Task: estimate the AFQMC on the volume (against r2SCAN) result for Ba1 O6 Sr1 Zr2 in I-42m, no. 121.
Answer: relative change in cell volume on going from DFT to auxiliary-field QMC -0.8 %

Task: estimate the AFQMC on the volume (against r2SCAN) result for Al1 B4 N1 O6 in P63mc, no. 186.
Answer: relative change in cell volume on going from DFT to auxiliary-field QMC 0.0 %